[HSE06] TiWZr2Te8 in C2/m, 2D sheet, 1 layer: work function = 4.81 eV
[r²SCAN] InMg2SrGe in I4mm, (100) face, 4.5 Å film: work function = 3.10 eV
[SG4] Rh8ZrSb2 in Immm, (001) face, 18.2 Å film: work function = 4.70 eV
[r²SCAN] Ta3HfSi2 in Fmm2, (110) face, 8.8 Å film: work function = 3.89 eV
[PBEsol] AlInAu3 in P2_1/m, (001) face, 16.1 Å film: work function = 4.19 eV
[HSE06] PtPdGe in P6_3mc, (10-10) face, 14.2 Å film: work function = 4.68 eV
[r²SCAN] NiPdY4 in C2/c, (001) face, 7.7 Å film: work function = 3.15 eV
[r²SCAN] InCuPtMg in F-43m, (110) face, 11.2 Å film: work function = 4.20 eV